Simulation summary

Ga4Te2SeS [#156] | PBE+D3(BJ) (remark: doubtful) | density: 5.063 g/cm³
Pb2HgSe2Te [#71] | r2SCAN (remark: doubtful) | density of states within about 0.2 eV of the Fermi level: 0.212 states/eV per atom